First-principles data

(110)-oriented rutile TiO₂ with a bare surface, reaction Ti* + WCl6(g) → [1 W in Ti's place, with 2 Cl adsorbed]* + TiCl4(g) at a top Ti atom (originally bonded to 5 O), simulation cell with a 1.15 nm² cross-section parallel to the surface by ωB97M-V//r²SCAN+rVV10 (remark: not checked against measurements; sensitive to the slab's thickness) => reaction energy of the conversion -1.56 eV
vacant N site near the interface of Si₃N₄ on both polar faces of Al₀.₂₅Ga₀.₇₅N, 0.8 Å into the Al0.25Ga0.75N from interface 2, the N face, (000-1), of Al0.25Ga0.75N against Si3N4, at a site bonded to 3 Ga + 1 Si, Fermi level at the VBM of Al0.25Ga0.75N, against N2 molecules by HSE06 (remark: one site in one model; not checked against measurements) => ΔHf (q = +3) 0.07 eV, ΔHf (q = +2) 1.06 eV, ΔHf (q = +1) 1.55 eV, ΔHf (q = 0) 4.41 eV, ΔHf (q = -1) 7.41 eV, ΔHf (q = -2) 11.65 eV
Σ29 (730)[001] symmetric tilt grain boundary in bcc Nb by LAK + Landauer transport (remark: the same calculation in r2SCAN missed its lab check; may depend on the cell's size) => resistance-area product 0.659 fΩ m², mean electron reflectivity 55.4 %, conductance per area from the Landauer formula 0.8407 ×10¹⁵ S/m²
clean Mo(110) surface, reaction [C4H9S]* + MoCp2H2 → H* + [C4H9S]MoH(C5H5)2 (MoCp2H2 = bis(cyclopentadienyl)dihydridomolybdenum) at a full inhibitor layer of butanethiol (bound by BuSH → C4H9S* + ½ H2; 5.9 per nm²), surface cell area 1.54 nm², p = 10 Pa by transition-state theory on r²SCAN+rVV10 (remark: not checked against measurements; a higher saddle may lie on the way; from a constrained structure, not a true saddle; other bonds change too; the top may be a constrained point on the way into the layer; with estimated vibrations) => log10 of the site-normalised net rate (s⁻¹) at 150 °C, parallel reactions not considered -57.1, log10 of the site-normalised net rate (s⁻¹) at 250 °C, parallel reactions not considered -46.4, log10 of the site-normalised net rate (s⁻¹) at 350 °C, parallel reactions not considered -39.1